With r²SCAN+rVV10, we obtain for triclinic silver indium niobium oxide AgIn$_{16}$Nb$_{15}$O$_{48}$ (space group P1, No. 1) a volume per atom of 15.9 Å³/atom.

Calculations on the (001) surface of Be2Sn2AsP3 (space group C2) with r²SCAN+rVV10 yield a specific surface energy of 1.17 J/m2.

Calculations on trigonal magnesium rhodium antimonide Mg$_{2}$Rh$_{3}$Sb (space group P$\bar{3}$m1, No. 164) with r2SCAN meta-GGA yield a ΔH$_{f}$ of -0.64 eV per atom.

Calculations on orthorhombic nickel orthoborate (space group Pnnm, No. 58) with r2SCAN meta-GGA yield a ρ$_{calc}$ of 4.91 g/cm^3, a ΔE vs. competing phases of -9 meV per atom and a cohesive energy of the solid of 5.76 eV per atom.

With r2SCAN meta-GGA, we obtain for orthorhombic SrPbO3 (space group Pnma) a ρ$_{calc}$ of 7.71 g/cm^3, a ΔE vs. competing phases of -23 meV per atom and a cohesive energy of the solid of 4.56 eV per atom. Experiment gives it a density of 7.79 g/cm³ (orthorhombic distorted perovskite).

Calculations on trigonal GaGeS$_{3}$ (space group P$\bar{3}$1m, No. 162) with r²SCAN+rVV10 yield a ρ$_{calc}$ of 3.84 g/cm^3, a ΔE vs. competing phases of 100 meV per atom and a cohesive energy of the solid of 3.75 eV per atom.

With r²SCAN+rVV10, we obtain for the (211) surface of HfRh3C (space group Pm-3m) a specific surface energy of 1.53 J/m2.

With r2SCAN meta-GGA, we obtain for a (213)-oriented chalcopyrite-type CuPN$_{2}$ surface (remark: may be polar) a specific surface energy of 1.61 J/m2.

Calculations on the point defect Co$_\text{Bi}$ in monoclinic bismuth(III) oxide with r²SCAN, against HSE06's band edges yield a donor CTL below the CB minimum of 2.50 eV, an acceptor ionization energy of 1.72 eV and a distance of the deepest charge transition level from the closer band edge of 1.65 eV.

With r2SCAN meta-GGA, we obtain for the (131) surface of Co3Be5 (space group Cmmm) (no spin) an E$_{vac}$ − E$_{F}$ of 4.63 eV.

Calculations on InZr4Se8 (space group R-3m) with r2SCAN meta-GGA yield a rigidity modulus of 18 GPa and a Young's modulus (Y) of 42 GPa.

Calculations on orthorhombic BaCaGdNbO$_{6}$ (space group P222, No. 16) with r2SCAN meta-GGA yield a volume per atom of 14.4 Å³/atom.

Calculations on BeGeSb2 (space group I-42d) with HSE06 with spin-orbit coupling yield a ΔE$_{g}$ (smallest vertical gap minus band gap, HSE06 with SOC) of 0.40 eV and a decrease in the HSE06 bandgap on including SOC of 0.21 eV.

With r2SCAN meta-GGA, we obtain for orthorhombic Fe-Ni-Ga compound Fe$_{3}$Ni$_{6}$Ga (space group Cmmm, No. 65) a calculated energy band gap of 0.00 eV.

Calculations on interstitial C in Ni3N (space group P6322) with r2SCAN meta-GGA yield a binding energy of an extra carbon atom to the host lattice of -1.15 eV, a volume change on inserting one C atom of 7.3 Å3 and a M$_{tot}$(host cell + one C atom) − M$_{tot}$(host cell) of 0.00 Bohr magnetons.

Calculations on orthorhombic manganese iron silicide MnFe$_{4}$Si$_{3}$ (space group Amm2, No. 38) with r2SCAN meta-GGA yield a ρ$_{calc}$ of 6.49 g/cm^3, a ΔE vs. competing phases of 15 meV per atom, a cohesive energy of the solid of 4.76 eV per atom and a D(E$_{F}$) of 0.60 per eV per atom.